AlGa3GeSb2Te (Cm, no. 8); MACE-MPA-0 (machine-learned potential); compression modulus 48 GPa
WTlOBr4 (C2/m, no. 12), biaxially strained by -0.8% in the (100) plane; r²SCAN+rVV10; volume 25.6 Å3/atom
Nb3Mo3AlSn (R3); DFT-PBEsol (remark: doubtful); ab-plane electron-phonon resistivity at 300 K 143.6 μΩ·cm; phonon resistivity ρph parallel to c at T = 300 K 131.9 μΩ·cm; electron-phonon interaction constant lambda 0.555; mean free path of electrons at 300 K 2.262 nm
lanthanum palladium silicide (LaPdSi) (P-6m2, no. 187); DFT-PBEsol; mean density of states in a window of roughly ±0.2 eV centred on EF 0.807 states/eV per atom; avg. Fermi velocity vF 3.566 10⁵ m/s; Voigt–Reuss–Hill shear modulus 23.31 GPa; Young's modulus (Voigt–Reuss–Hill average) 64.80 GPa; elastic constant C11 153.0 GPa; elastic constant C12 100.8 GPa
titanium vanadium aluminum nitride (TiVAlN) (P-6m2, no. 187); MS-B86bl; volume 12.4 Å3/atom
ferrous pyrophosphate (C2/m, no. 12); DFT-HSE06 (remark: doubtful: the run may have ended in a false, metastable or unconverged electronic or spin state); computed band-gap energy 1.01 eV
yttrium scandium aluminum nitride (YScAl2N4) (C2/m, no. 12), biaxially strained by +3% in the (001) plane; PBEsol on HSE06 bands + SOC (remark: doubtful); isotropic average of the electron mobility at T = 300 K 287.2 cm²/(V s); average in-plane electron mobility at 300 K (strain plane) 341.2 cm²/(V s); electron mobility perpendicular to the strained plane at 300 K 179.2 cm²/(V s); isotropically averaged hole mobility (T = 300 K) 182.4 cm²/(V s); μp (∥ strained plane, avg., 300 K) 222.3 cm²/(V s); hole mobility μh normal to the plane of strain at 300 K 102.7 cm²/(V s)
MgGa2SiN4 (I-42m), at 9 GPa; DFT-PBEsol; static εr 9.0